DFT results

solid Pd(C7H5O2)2 (C7H5O2 has SMILES O=c1cccccc1[O-]), molecular crystal, space group P21/c, 4 formula units per primitive cell | rev-vdW-DF2 (remark: this method missed its lab check on differences between like compounds; probably too high, as the crystal has no thermal expansion or disorder) | sublimation entropy ΔS$_{sub}$ at 298 K and 1 bar: 220 J/(mol K)
solid Sn(C7H11N2)2 (C7H11N2 has SMILES CN(C)Cc1ccc[n-]1), molecular crystal, space group P21/c, 4 formula units per primitive cell | rev-vdW-DF2 (remark: this method missed its lab check on differences between like compounds; probably too high, as the crystal has no thermal expansion or disorder) | sublimation entropy ΔS$_{sub}$ at 298 K and 1 bar: 220 J/(mol K)
solid Bi(C15H39N4Si3) (C15H39N4Si3 has SMILES C[Si](C)(C)[N-]CCN(CC[N-][Si](C)(C)C)CC[N-][Si](C)(C)C), molecular crystal, space group R-3, 2 formula units per primitive cell | rev-vdW-DF2 (remark: this method missed its lab check on differences between like compounds; probably too high, as the crystal has no thermal expansion or disorder) | sublimation entropy ΔS$_{sub}$ at 298 K and 1 bar: 268 J/(mol K)
solid C3H6AsN (SMILES C[As](C)C#N), molecular crystal, space group P-1, 2 formula units per primitive cell | rev-vdW-DF2 (remark: this method missed its lab check on differences between like compounds; probably too high, as the crystal has no thermal expansion or disorder; the crystal's vibrations may need more k-points) | sublimation entropy ΔS$_{sub}$ at 298 K and 1 bar: 184 J/(mol K)